First-principles data

## H3O⁺-assisted hydrolysis of Ga(OH)2(H2O)–PH2 (a cluster mimicking GaP) at the Ga–P bond in water, 2 more waters included explicitly, 1 mol dm⁻³ etchant, proceeds by hydrolysis
LC-ωPBE-D3(BJ)/SMD//B3LYP-D4 results
remark: this method missed its lab check; in ωB97M-V/SMD it lies below a neighboring minimum, so is no barrier from that side; the vibrations don't confirm a saddle; includes the metal's uptake of water; the metal may hold too few waters
G_rel(TS2) at 25 °C (Ga–P bond rupture, isolated reactants = 0): -11.1 kJ/mol

## amorphous mixed oxide of indium, gallium and zinc in the atomic proportions 2:2:1, Zn atom (with a share of the trapped electrons; neighbours O at 2.02, 2.09 and 2.22 Å; nearest metal Zn at 2.50 Å; 5.04 Å from the defect) at interstitial H (charge -1; as a hydroxyl; nearest metals Ga at 2.4 Å, Zn at 2.6 Å, Zn at 2.6 Å, In at 2.8 Å and Ga at 2.9 Å)
r2SCAN meta-GGA results
remark: such values missed their lab check; a learned potential made the glass; it may ionize in a larger cell; metals trap two of the electrons, and in HSE06 such forms are almost never as stable as charge +1
nuclear quadrupole coupling constant C_Q of ⁶⁷Zn: 30.2 MHz
EFG tensor asymmetry: 0.25

## 4H-SiC (space group P63mc), Be on C's site, on the quasi-cubic site of C, net spin 2 μB at charge +2 and 3 μB at charge +1, in a metastable form at charge +2
r2SCAN meta-GGA results
remark: it has rearranged away from the named sites; one charge is never the lowest (negative U); such energies were too low in their lab check
vertical emission energy for radiative electron capture at charge state +2: 1.04 eV
vertical excitation energy from the VBM to the defect level, initial charge state +2: 1.57 eV

## bare α-Al2O3(0001), surface O atom (bonded to 3 Al, and to Al of the adsorbate; 0.1 Å below the adsorbate-free surface's top heavy atom) beside intact adsorbed AlEt3, coverage 0.73 per nm²
r²SCAN on r²SCAN+rVV10 geometries results
remark: at best metastable, as a reacted form is lower
ground-state partial charge on O from Bader analysis: -1.69 e
QTAIM charge of O in the presence of the core hole, including the hole's charge: -0.98 e